Simulation summary

bare Mo(110), reaction MoCl5 → MoCl5* (between the inhibitors) at a full inhibitor layer of butanethiol (bound by BuSH → C4H9S* + ½ H2; 5.9 per nm²), 1.54 nm² cell, gas at 10 Pa by transition-state theory on optB88-vdW//r2SCAN+rVV10 (remark: not checked against measurements; each molecule is taken to wait as the bound ion; from a constrained structure, not a true saddle; the adsorbed precursor is ionized, so this holds only at about one per cell; the inhibitors move aside, over an unknown barrier; the top may be a constrained point on the way into the layer; with estimated vibrations) → decadic logarithm of the rate coefficient in s⁻¹ for reaction out of the adsorbed state at 400 °C -10.8
amorphous HfO2 with 6.7 OH per nm², reaction O-[C6H11]* + HfCl4 → O-HfCl3* + [C6H11]Cl at a full inhibitor layer of 3-hexyne (bound by hexyne + H* → C6H11*; 2.5 per nm²), less one molecule per cell,, 1.19 nm² cell, gas at 10 Pa by transition-state theory on HSE06-D3(BJ)//r2SCAN+rVV10 (remark: not checked against measurements; one patch of a glass that a learned potential made; with estimated vibrations) → decadic logarithm of the rate coefficient in s⁻¹ for reaction out of the adsorbed state at 250 °C -7.1
amorphous Si3N4 with 4.3 NH2 and 4.3 NH per 100 Å² of surface, reaction [CH3O3S]* + MoO2Cl2 → Cl* + [CH3O3S]MoO2Cl at a full inhibitor layer of methanesulfonic acid (bound by MeSO3H + NH2* → CH3SO3* + NH3; 3.4 per nm²), 1.16 nm² cell, gas at 10 Pa by transition-state theory on ωB97M-V//r2SCAN+rVV10 (remark: not checked against measurements; from a constrained structure, not a true saddle; its edge-sharing tetrahedra may be unusually reactive; one patch of a glass that a learned potential made; the slab has a lower form; with estimated vibrations) → decadic logarithm of the rate coefficient in s⁻¹ for reaction out of the adsorbed state at 400 °C -5.1
methyl-functionalized amorphous SiO2 (model of SiOCH) with 2.8 Si-CH3/nm² and 1.4 OH/nm², reaction [C5H9O2]* + Ru(EtCp)2 → EtCp* + [C5H9O2]Ru(EtCp) (Ru(EtCp)2 = bis(ethylcyclopentadienyl)ruthenium) at a full inhibitor layer of pivalic acid (bound by tBuCOOH + OH* → C5H9O2* + H2O; 0.7 per nm²), 1.45 nm² cell, gas at 10 Pa by transition-state theory on ωB97M-V//r2SCAN+rVV10 (remark: not checked against measurements; a higher saddle may lie on the way; from a constrained structure, not a true saddle; one patch of a glass that a learned potential made; the slab may have a lower form; with estimated vibrations) → decadic logarithm of the rate coefficient in s⁻¹ for reaction out of the adsorbed state at 250 °C -28.7
amorphous Al2O3 with 7.2 OH per nm², reaction O-H* + MoCl5 → O-MoCl4* + HCl at a full inhibitor layer of methanesulfonic acid (bound by MeSO3H + OH* → CH3SO3* + H2O; 3.6 per nm²), 1.11 nm² cell, gas at 10 Pa by transition-state theory on rev-vdW-DF2//r2SCAN+rVV10 (remark: not checked against measurements; a surface atom is drawn up, over an unknown barrier; an unconfirmed saddle; one patch of a glass that a learned potential made; other bonds change too; the slab has a lower form; with estimated vibrations) → decadic logarithm of the rate coefficient in s⁻¹ for reaction out of the adsorbed state at 400 °C -0.2
clean (110) facet of W, reaction HfCp(NMe2)3 → Hf(C5H5)(NMe2)2* + NMe2* (HfCp(NMe2)3 = (cyclopentadienyl)tris(dimethylamido)hafnium) at a full inhibitor layer of C6H6 (bound by C6H6 → C6H5* + ½ H2; 2.7 per nm²), 1.48 nm² cell, gas at 10 Pa by transition-state theory on rev-vdW-DF2//r2SCAN+rVV10 (remark: not checked against measurements; from a constrained structure, not a true saddle; the inhibitors move aside, over an unknown barrier; with estimated vibrations) → decadic logarithm of the rate coefficient in s⁻¹ for reaction out of the adsorbed state at 250 °C -20.3
clean (0001) facet of Ru, reaction [C5H14NSi]* + Hf(OiPr)4 → OiPr* + [C5H14NSi]Hf(OiPr)3* (Hf(OiPr)4 = tetraisopropoxohafnium) at a full inhibitor layer of (dimethylamino)trimethylsilane (bound by SiMe3(NMe2) → SiC5H14N* + ½ H2; 1.9 per nm²), 1.57 nm² cell, gas at 10 Pa by transition-state theory on optB88-vdW//r2SCAN+rVV10 (remark: not checked against measurements; an unconfirmed saddle; with estimated vibrations) → decadic logarithm of the rate coefficient in s⁻¹ for reaction out of the adsorbed state at 250 °C -5.3
pristine TiN(100), reaction [C5H7O2]* + HfCl4 → Cl* + [C5H7O2]HfCl3* at a full inhibitor layer of acetylacetone (enol) (bound by Hacac → C5H7O2* + ½ H2; 3.4 per nm²), less one molecule per cell,, 1.78 nm² cell, gas at 10 Pa by transition-state theory on rev-vdW-DF2//r2SCAN+rVV10 (remark: not checked against measurements; from a constrained structure, not a true saddle; the top may be a constrained point on the way into the layer; with estimated vibrations) → decadic logarithm of the rate coefficient in s⁻¹ for reaction out of the adsorbed state at 250 °C 12.9
Cu2O(100) model of the Cu native oxide, with 5.6 bridging OH sites per nm², reaction Hf(NMe2)4 → Hf(NMe2)3* + NMe2* (Hf(NMe2)4 = tetrakis(dimethylamido)hafnium) at a full inhibitor layer of bis(dimethylamino)dimethylsilane (bound by SiMe2(NMe2)2 + H* → SiC4H12N* + C2H7N; 1.4 per nm²), 1.43 nm² cell, gas at 10 Pa by transition-state theory on rev-vdW-DF2//r2SCAN+rVV10 (remark: not checked against measurements; from a constrained structure, not a true saddle; with estimated vibrations) → decadic logarithm of the rate coefficient in s⁻¹ for reaction out of the adsorbed state at 250 °C -10.3
hydroxylated ZrO2(-111) in the monoclinic phase, with 4.5 bridging OH/nm², reaction O-H* + Ru(tmm)(CO)3 → O-Ru(CO)3(tmm·H)* (Ru(tmm)(CO)3 = tricarbonyl(trimethylenemethane)ruthenium) at a full inhibitor layer of butanethiol (bound by BuSH + OH* → C4H9S* + H2O; 3.0 per nm²), less one molecule per cell,, 1.33 nm² cell, gas at 10 Pa by transition-state theory on ωB97M-V//r2SCAN+rVV10 (remark: not checked against measurements; an unconfirmed saddle; with estimated vibrations) → decadic logarithm of the rate coefficient in s⁻¹ for reaction out of the adsorbed state at 250 °C -2.3
bare Cu(111), reaction MoO2Br2 → MoO2Br* + Br*, 0.88 nm² cell, gas at 10 Pa by transition-state theory on optB88-vdW//r2SCAN+rVV10 (remark: r2SCAN+rVV10 missed its lab check on sticking probabilities; a structure isn't fully relaxed; an unconfirmed saddle; with estimated vibrations) → decadic logarithm of the rate coefficient in s⁻¹ for reaction out of the adsorbed state at 250 °C 12.4, decadic logarithm of the reverse reaction rate constant, k in s⁻¹, at 250 °C 8.2, log10 of the forward rate per site in s⁻¹ at 250 °C, ignoring the reverse reaction 4.1
Si0.5Ge0.5(100)-(2×1), with one Cl on each dimer atom, reaction SiH3Me → SiH2Me* + H* (SiH3Me = methylsilane), 1.22 nm² cell, gas at 10 Pa by transition-state theory on HSE06-D3(BJ)//r2SCAN+rVV10 (remark: r2SCAN+rVV10 missed its lab check on sticking probabilities; one random arrangement of the alloy; with estimated vibrations) → decadic logarithm of the rate coefficient in s⁻¹ for reaction out of the adsorbed state at 250 °C -5.9
pristine C54-TiSi2(001), reaction BuPO3H2 → C4H10O3P* + H* (by C-H scission; BuPO3H2 = butylphosphonic acid), 1.57 nm² cell, gas at 10 Pa by transition-state theory on rev-vdW-DF2//r2SCAN+rVV10 (remark: this method missed its lab check on sticking probabilities; other bonds change too; the slab has a lower form; with estimated vibrations) → decadic logarithm of the rate coefficient in s⁻¹ for reaction out of the adsorbed state at 250 °C 1.8